[HSE06+BSE] Mg7CdO8 (Pmmm), on the lattice of Mg7ZnO8: binding energy Eb of the lowest-energy direct exciton = 0.950 eV, n_BSE(589 nm) = 1.801
[HSE06+BSE] LuCoH6 (R-3m), on the lattice of LaCoH6 (remark: doubtful): binding energy Eb of the lowest-energy direct exciton = 0.634 eV
[HSE06+BSE] ordered Mg0.6Zn0.4O (#12), +1.5% equibiaxial strain in (010): binding energy Eb of the lowest-energy direct exciton = 0.456 eV, n_BSE(589 nm) = 1.911
[HSE06+BSE] CsScS2O8 (P-3m1), on the lattice of RbScS2O8: binding energy Eb of the lowest-energy direct exciton = 1.370 eV, energy of the first bright exciton = 5.266 eV, n_BSE(589 nm) = 1.699 [experiment: unstrained CsScS2O8 (trigonal, anhydrous alum type, P321): refractive index 1.558 (single crystal, at 589 nm, in the basal plane)]
[HSE06+BSE] BeO (P42/mnm), -1% uniaxial strain along [001]: binding energy Eb of the lowest-energy direct exciton = 0.739 eV, n_BSE(589 nm) = 1.753 [experiment: unstrained BeO (hexagonal, P63mc): refractive index 1.72 (at 589 nm); unstrained BeO (wurtzite, P63mc): exciton binding energy 175 meV, or 0.175 eV]
[HSE06+BSE] cristobalite-type BPO4, under an applied pressure of 8 GPa: binding energy Eb of the lowest-energy direct exciton = 1.467 eV, energy of the first bright exciton = 9.007 eV, n_BSE(589 nm) = 1.688 [experiment: BPO4 (high-cristobalite type, I-4) at ambient pressure: refractive index 1.597 (at 589 nm, mean index)]
[HSE06+BSE] K2PbSeSO8 (R3m): binding energy Eb of the lowest-energy direct exciton = 1.494 eV, energy of the first bright exciton = 4.874 eV, n_BSE(589 nm) = 1.851
[HSE06+BSE] BaBi2B2O7 (#155): binding energy Eb of the lowest-energy direct exciton = 0.611 eV, energy of the first bright exciton = 3.278 eV, n_BSE(589 nm) = 2.177
[HSE06+BSE] cubic KBH4 (#216): binding energy Eb of the lowest-energy direct exciton = 1.540 eV, energy of the first bright exciton = 6.311 eV, n_BSE(589 nm) = 1.684 [experiment: refractive index 1.494 (cubic, at 589 nm)]
[HSE06+BSE] BaCaW2O8 (I-4): binding energy Eb of the lowest-energy direct exciton = 1.840 eV, energy of the first bright exciton = 4.125 eV, n_BSE(589 nm) = 2.019
[HSE06+BSE] Mg5ZnO6 (#187): binding energy Eb of the lowest-energy direct exciton = 0.606 eV, energy of the first bright exciton = 4.020 eV, n_BSE(589 nm) = 1.821
[HSE06+BSE] BAsO4 (#216): binding energy Eb of the lowest-energy direct exciton = 1.825 eV, n_BSE(589 nm) = 1.587 [experiment: BAsO4 (tetragonal, I-4): refractive index 1.68 (at 589 nm)]